Within HSE06 hybrid DFT, Mg on Si's site next to a vacancy of N in β-Si3N4 in P63/m (on the N site with 3 Si neighbours at a mean 1.73 Å, net spin 0 μB at charge -1 and 1 μB at charge -2) (remark: such energies were too low in their lab check) is found to have a vertical emission energy if radiative (electron capture at charge -1) of 0.44 eV, a vertical photoionization energy (electron release from charge -2) of 2.39 eV, a vertical emission energy if radiative (hole capture at charge -2) of 3.38 eV and a vertical photoionization energy (hole release from charge -1) of 5.33 eV.
Within transition-state theory on optB88-vdW//r2SCAN+rVV10, MoCl5 adsorbed on a full inhibitor layer of acetic acid (bound by AcOH → C2H3O2* + ½ H2; 5.6 per nm²) on clean (100)-oriented TiN surface (cell footprint 1.78 nm²) (remark: not checked against measurements; each molecule is taken to wait as the bound ion; the adsorbed precursor is ionized, so this holds only at about one per cell; with estimated vibrations) is found to have a Arrhenius activation energy of molecular desorption (400 °C) of 1.59 eV, a log10 of the rate constant of molecular desorption in s⁻¹ (250 °C) of 1.5, a log10 of the rate constant of molecular desorption in s⁻¹ (400 °C) of 5.0 and a log10 of the rate constant of molecular desorption in s⁻¹ (550 °C) of 7.1.